First-principles data

crystal & symmetry & case & functional & remark & energy of substitution [eV] \\
\hline
ScIn3GaN5 & Imm2, No. 44 & germanium at the indium position (site 1 of 3), 1 of 15 replaced & vdW-DF2 & doubtful: it includes the strain energy of another functional's geometry & -0.11 \\
LuScHfO5 & Cmc21, No. 36 & nitrogen at the oxygen position (site 2 of 5), 1 of 20 replaced & r²SCAN & - & 5.65 \\
AlB2-type YB2 & P6/mmm, No. 191 & chromium at the yttrium position, 1 of 8 replaced & DFT-LDA & doubtful: it includes the strain energy of another functional's geometry & 1.79 \\
RbBC4N4 & I41/a, No. 88 & indium at the boron position, 1 of 4 replaced & r2SCAN+rVV10 & - & 1.98 \\
MgPb3S2Se2 & R3m, No. 160 & antimony at the lead position (next to 6 S), 1 of 12 replaced & revTPSS & doubtful: it includes the strain energy of another functional's geometry & 1.50 \\
VCo3 & Pm-3m & Au substituting for Co, 1 in 24 & rev-vdW-DF2 & doubtful: it includes the strain energy of another functional's geometry & 1.08 \\
Li3CuCl4 & R3m, No. 160 & oxygen at the chlorine position (site 4 of 4), 1 of 16 replaced & GGA-PBEsol & - & 0.72 \\
La2Pd3CuAl4 & P-4m2, No. 115 & lithium at the copper position, 1 of 4 replaced & HSE & - & 0.26 \\
CaRuNiSi2 & I-4m2, No. 119 & sodium at the calcium position, 1 of 5 replaced & r2SCAN+SOC & doubtful: it includes the strain energy of another functional's geometry & 1.71 \\
In4AlSb5 & I-4, No. 82 & titanium at the aluminum position, 1 of 4 replaced & BEEF-vdW & doubtful: it includes the strain energy of another functional's geometry & 0.81 \\
Hf6CoP2 & P31m, No. 157 & tantalum at the hafnium position (14-fold site), 1 of 18 replaced & PET-OMAD-S (machine-learned potential) & - & 0.14 \\
CaBi2O4 & C2/m, No. 12 & magnesium at the bismuth position, 1 of 8 replaced & HSE & doubtful: it includes the strain energy of another functional's geometry & -0.59 \\
MnFe2Co2Ni7 & P4/mmm, No. 123 & aluminum at the cobalt position, 1 of 8 replaced & r²SCAN & doubtful: it includes the strain energy of another functional's geometry & -0.98 \\
SrCaMnSe3 & Cmcm & I substituting for Se (6-fold site), 1 in 18 & optPBE-vdW & not the ground state; doubtful: it includes the strain energy of another functional's geometry & 1.29 \\
PdIn & Pm-3m, No. 221 & yttrium at the palladium position, 1 of 16 replaced & PET-MAD-S 1.6 (machine-learned potential) & - & 0.75 \\
Ni2PTe2 & P63/mmc, No. 194 & platinum at the nickel position, 1 of 12 replaced & DFT-LDA & doubtful: it includes the strain energy of another functional's geometry & 0.10 \\